Formula	Symmetry	Case	experiment	Theory	Result
HfS2	I4/m	on the lattice of TiS2	HfS2 (P-3m1): band gap = 1.96 eV (n-type)	PBEsol	calculated electronic band gap 0.00 eV
tetragonal barium aluminum niobate	P4/mmm, no. 123	-	-	PBEsol	polycrystalline shear modulus in the Voigt-Reuss-Hill approximation 110.4 GPa; VRH-averaged elastic modulus E 271.9 GPa; Poisson's ratio from the Hill-averaged bulk and shear moduli 0.232; longitudinal sound speed in the polycrystalline material 7.014 km/s; S-wave velocity of the polycrystalline material 4.146 km/s
monoclinic Mg₃ZnO₄	Pm, no. 6	-	-	PBEsol	total (electronic + ionic) dielectric constant 6.8
KHS	P21/m	+1.2% biaxial strain in the (001) plane	-	BEEF-vdW	E_strained − E_unstrained 0.517 meV per atom; average in-plane stress (tensile positive) 0.378 GPa